Compound  Symmetry  Functional  Remark  Result
BaAu2SiSe4  I222  r2SCAN+rVV10  without LO-TO splitting  highest-frequency Γ mode without LO–TO splitting 414 cm^-1
Nd2Pt2O7  Fd-3m  Boltzmann equation in the hybrid HSE06  -  fractional contribution of the wave-like channel to κ_ph at T = 300 K (BTE, HSE06 force constants) 3.27 %; HSE06 Boltzmann-transport lattice thermal conductivity anisotropy (highest/lowest direction) at 300 K 1.00; LTC in the most thermally resistive direction at 300 K from the phonon Boltzmann equation at the HSE06 level 14.25 W/mK; mean frequency-normalised phonon linewidth at 300 K from HSE06 Boltzmann transport 1.46 %; directionally averaged HSE06 κ_L at 300 K 14.25 W/mK